With r²SCAN ΔSCF on r²SCAN+rVV10 geometries, we obtain for a surface Ru atom (bonded to 9 Ru, and to Ge of the adsorbate; 1.2 Å below the adsorbate-free surface's top heavy atom) beside reacted GeCl4 (split into Cl2Ge (on O and Ru) and 2 × Cl (on Ru)) on (2×2)-O_hcp/Ru(0001) at θ_O = 0.25 (coverage 0.99 per nm²) (remark: its lab check passed, but had no case like this; other products may be lower) a Ru 3d5/2 binding energy (referenced to the Fermi level, calibrated to one measured line) of 279.76 eV, a ΔE_B(Ru 3d5/2) relative to the substrate line of -0.23 eV, an initial-state contribution to the Ru 3d5/2 core-level shift relative to the substrate peak of -0.30 eV and a final-state term of ΔE_B(Ru 3d5/2) relative to the substrate peak of 0.07 eV.